Simulation summary

DFT-r2SCAN predicts that Ag2Al5Ti (space group Pmma) has a magnetic moment of 0.0 μ_B/atom.

optB86b-vdW predicts that Hf3HSe2 (space group Imm2) has a formation energy per atom of -0.8 eV per atom.

DFT-HSE06 predicts that Ac2O3 (space group R-3c) has a theoretical smallest valence-to-conduction band separation at the same k-point of 4.61 eV, a theoretical Eg^SOC of 4.16 eV, a density ρ of 8.54 g cm⁻³ and an energy relative to competing phases of 51 meV per atom. As measured, Ac2O3 (P-3m1) has a density of 9.19 g/cm³ (printed as specific gravity).

DFT-r2SCAN gives a neutral vacancy on the Mg sublattice (VMg) in CaMgO6Pb2 (space group R3) a total magnetic moment change ΔM upon vacancy formation of 0.00 μ_B.